Calculated properties

We ran HSE06 hybrid DFT on Al₄P₂AsSb (space group #38) (-1.5% biaxial strain in the (001) plane) and found that its calculated lowest direct band-gap energy E_dir is 1.219 eV.
We ran HSE06 hybrid DFT on BeZn3Te4 (space group P-4m2) (-1.2% biaxial strain in the (100) plane) and found that its calculated lowest direct band-gap energy E_dir is 2.613 eV.
When Pb₅SrTe₆ (space group #12) is calculated with B1WC, the calculated lowest direct band-gap energy E_dir is 1.631 eV.
When B1 sodium bromide is calculated with GW (G₀W₀@PBE), the calculated lowest direct band-gap energy E_dir is 6.759 eV. In experiments on it, the band gap is 7.5 eV (NaCl structure, approximate value).